{"formula": "CaGa4O7 (calcium gallium oxide)", "sg": "#15", "case": "+4.5% shear deformation between [100] and [010]", "xc": "PBEsol", "total energy per atom referenced to zero strain [meV/atom]": 1.751, "shear component of the stress tensor [GPa]": 0.919}
{"formula": "TiPtSi2", "sg": "Pmmm", "case": "-1% uniaxial strain along [010]", "xc": "PET-MAD-S 1.6 (machine-learned potential)", "remark": "doubtful: it relaxed to a cell whose proportions differ from the given one's by over 8%", "total energy per atom referenced to zero strain [meV/atom]": 0.538, "stress along the uniaxial loading direction (positive for tension) [GPa]": -1.240}
{"formula": "Ag-In-Ga-Sn compound Ag2In2GaSn3", "sg": "#21", "case": "under biaxial strain of +1% in the (100) plane", "xc": "PBEsol", "remark": "doubtful: the k-mesh, or the interpolation on it, may be too coarse", "total energy per atom referenced to zero strain [meV/atom]": 0.376, "half-trace of the in-plane stress tensor (compression negative) [GPa]": 0.326}
{"formula": "Pb3SnSe2Te2", "sg": "P4/mmm", "case": "+1.5% uniaxial strain along [110]", "xc": "MS1", "total energy per atom referenced to zero strain [meV/atom]": 2.429, "stress along the uniaxial loading direction (positive for tension) [GPa]": 1.678}
{"formula": "Cu2NiCoLa2Si4", "sg": "#99", "case": "(110) biaxial strain, ε_∥ = +3%, ε_⊥ = 0", "xc": "PBEsol", "total energy per atom referenced to zero strain [meV/atom]": 24.20, "half-trace of the in-plane stress tensor (compression negative) [GPa]": 7.590}
{"formula": "SrLaCuS3", "sg": "Cmcm", "case": "+0.8% uniaxial strain along [010]", "xc": "r²SCAN", "total energy per atom referenced to zero strain [meV/atom]": 0.197, "stress along the uniaxial loading direction (positive for tension) [GPa]": 0.392}
{"formula": "Pt2Ge2TeSe", "sg": "#4", "case": "+1% axial strain in the [010] direction", "xc": "PBEsol", "total energy per atom referenced to zero strain [meV/atom]": 1.223, "stress along the uniaxial loading direction (positive for tension) [GPa]": 2.144}
{"formula": "WNi7", "sg": "Fm-3m", "case": "+2.4% uniaxial strain along [111]", "xc": "SevenNet-l3i5 (machine-learned potential)", "total energy per atom referenced to zero strain [meV/atom]": 6.405, "stress along the uniaxial loading direction (positive for tension) [GPa]": 7.539}